Crystal  Space group  Theory  Remark  Enthalpy of formation [eV atom⁻¹]
MgAgAlSe3  No. 8  r²SCAN  -  -0.96
Ba2Fe2OSe2H2  No. 139  DFT-LDA  doubtful: it includes the strain energy of another functional's geometry  -0.90
HgZn3SSe3  No. 8  DFT-LDA  doubtful: it includes the strain energy of another functional's geometry  -0.50
VGe2  I4/mmm  GGA-PBEsol  -  -0.23
ZrSi7C3Ge5  No. 160  PET-MAD-S 1.6 (machine-learned potential)  -  0.21
MoNi4  No. 87  GGA-PBEsol  -  -0.11
Ti2Se5S  No. 6  r2SCAN+rVV10  doubtful: it includes the strain energy of another functional's geometry  -1.00
Cd4HgS4Te  No. 8  mBEEF  doubtful: it includes the strain energy of another functional's geometry  -0.61